Calculated properties

compound  space group  functional  remark  B/G  longitudinal sound velocity v_L [km/s]  shear sound velocity [km/s]  average sound velocity [km/s]  Debye temperature [K]  amorphous limit of the lattice thermal conductivity [W/mK]
orthorhombic Ti2TaP (titanium tantalum phosphide)  Cmcm, #63  DFT (r2SCAN)  metallic, and in good metals electrons carry most of the heat  1.89  6.12  3.41  3.80  454  1.2